| Compound | Case | Functional | Remark | Result |
|---|---|---|---|---|
| H-terminated Si(100)-(2×1) (one H per dimer atom) | Cl atom (in Cl2P; bonded to P; one of 2 alike) of reacted PCl3 (split into Cl2P (on Si) and Cl (on Si)), adsorbed at a surface density of 0.85 × 10¹⁴ per cm² | HSE06 ΔSCF on r²SCAN+rVV10 geometries | not checked against measurements; other products may be lower | core-level Cl 2p3/2 binding-energy shift (relative to Cl bonded to P in gaseous PCl3) -2.26 eV |
| hydroxylated monoclinic HfO₂ (1̄11) facet with 2.3 terminal OH and 2.3 μ-OH groups per nm² | Cl atom (bonded to Si; one of 3 alike) of intact adsorbed Si2Cl6, adsorbed at a surface density of 0.76 × 10¹⁴ per cm² | r²SCAN ΔSCF on r²SCAN+rVV10 geometries | not checked against measurements; partly dissociated, with a bond stretched by over 18%; at best metastable, as a reacted form is lower | core-level Cl 2p3/2 binding-energy shift (relative to Cl bonded to Si in gaseous Si2Cl6) -1.94 eV; initial-state part of the Cl 2p3/2 shift (relative to Cl bonded to Si in gaseous Si2Cl6) -1.07 eV; final-state (screening) part of the Cl 2p3/2 shift (relative to Cl bonded to Si in gaseous Si2Cl6) -0.87 eV |
| SiO₂ (amorphous, 4.1 surface OH per nm²) | Cl atom (bonded to Nb; Cl-Nb 2.26 Å) of intact adsorbed NbCl5, adsorbed at a surface density of 0.69 × 10¹⁴ per cm² | r²SCAN ΔSCF on r²SCAN+rVV10 geometries | not checked against measurements; one small patch, and a learned potential made the glass; the surface is metastable, as it has a lower form | core-level Cl 2p3/2 binding-energy shift (relative to Cl bonded to Nb in gaseous NbCl5, 2.27 Å from its heavy neighbour) -1.04 eV; initial-state part of the Cl 2p3/2 shift (relative to Cl bonded to Nb in gaseous NbCl5, 2.27 Å from its heavy neighbour) -0.37 eV; final-state (screening) part of the Cl 2p3/2 shift (relative to Cl bonded to Nb in gaseous NbCl5, 2.27 Å from its heavy neighbour) -0.67 eV |
| clean Ru(0001) | Cl atom (in ClSi; bonded to Si) of reacted Si2Cl6 (split into ClSi (on Ru), 3 × Cl (on Ru) and Cl2Si (on Ru)), adsorbed at a surface density of 0.99 × 10¹⁴ per cm² | RPBE ΔSCF on r²SCAN+rVV10 geometries | not checked against measurements; other products may be lower | core-level Cl 2p3/2 binding-energy shift (relative to Cl bonded to Si in gaseous Si2Cl6, after adding the adsorbate-free surface's work function) -2.20 eV |
| bare α-Al₂O₃ (0001) substrate | Cl atom (in Cl3Ge; bonded to Ge; one of 2 alike) of reacted GeCl4 (split into Cl3Ge (on Al and O) and Cl (on Al)), adsorbed at a surface density of 0.73 × 10¹⁴ per cm² | HSE06 ΔSCF on r²SCAN+rVV10 geometries | not checked against measurements; other products may be lower | core-level Cl 2p3/2 binding-energy shift (relative to Cl bonded to Ge in gaseous GeCl4) -1.49 eV |
| β-Si3N4(0001) with 6.0 NH2 and 6.0 NH per nm² | Cl atom (bonded to Ge; Cl-Ge 2.37 Å; one of 2 alike) of intact adsorbed GeCl4, coverage 0.67 per nm² | PBEsol ΔSCF on r²SCAN+rVV10 geometries | not checked against measurements; a bond of the surface opens | core-level Cl 2p3/2 binding-energy shift (relative to Cl bonded to Ge in gaseous GeCl4) -4.84 eV |
| (110) surface of molybdenum with a 2×1 superstructure of oxygen in threefold hollows at half-monolayer coverage | Cl atom (in Cl3Hf; bonded to Hf) of the adsorbed product of the step HfCl4 → HfCl3* + Cl*, adsorbed at a surface density of 0.89 × 10¹⁴ per cm² | RPBE ΔSCF on r²SCAN+rVV10 geometries | not checked against measurements; the product may have lower forms | core-level Cl 2p3/2 binding-energy shift (relative to Cl bonded to Hf in gaseous HfCl4, after adding the adsorbate-free surface's work function) -2.07 eV |
| clean RuAl(110) | Cl atom (bonded to W) of intact adsorbed WOCl4, adsorbed at a surface density of 1.00 × 10¹⁴ per cm² | r²SCAN ΔSCF on r²SCAN+rVV10 geometries | not checked against measurements; at best metastable, as a reacted form is lower; a charge-transfer final state, so the main line may lie higher | core-level Cl 2p3/2 binding-energy shift (relative to Cl bonded to W in gaseous WOCl4, after adding the adsorbate-free surface's work function) -3.39 eV; final-state (screening) part of the Cl 2p3/2 shift (relative to Cl bonded to W in gaseous WOCl4, after adding the adsorbate-free surface's work function) -2.03 eV |
| clean Rh(111) | Cl atom (in AlCl2; bonded to Al) of the adsorbed product of the step AlCl3 → AlCl2* + Cl*, adsorbed at a surface density of 1.01 × 10¹⁴ per cm² | PBEsol ΔSCF on r²SCAN+rVV10 geometries | not checked against measurements; the product may have lower forms | core-level Cl 2p3/2 binding-energy shift (relative to Cl bonded to Al in gaseous AlCl3, after adding the adsorbate-free surface's work function) -2.84 eV |
| bare Cu(111) | Cl atom (in ClH2Si; bonded to Si) of reacted SiH3Cl (split into ClH2Si (on Cu) and H (on Cu)), coverage 1.14 per nm² | RPBE ΔSCF on r²SCAN+rVV10 geometries | not checked against measurements; other products may be lower | core-level Cl 2p3/2 binding-energy shift (relative to Cl bonded to Si in gaseous SiH3Cl, after adding the adsorbate-free surface's work function) -2.71 eV |
| clean amorphous InGaZnO₄ | Cl atom (bonded to B) of intact adsorbed BCl3, adsorbed at a surface density of 0.86 × 10¹⁴ per cm² | r²SCAN ΔSCF on r²SCAN+rVV10 geometries | not checked against measurements; one small patch, and a learned potential made the glass; partly dissociated, with a bond stretched by over 18%; at best metastable, as a reacted form is lower | core-level Cl 2p3/2 binding-energy shift (relative to Cl bonded to B in gaseous BCl3) -1.62 eV; initial-state part of the Cl 2p3/2 shift (relative to Cl bonded to B in gaseous BCl3) -0.54 eV; final-state (screening) part of the Cl 2p3/2 shift (relative to Cl bonded to B in gaseous BCl3) -1.08 eV |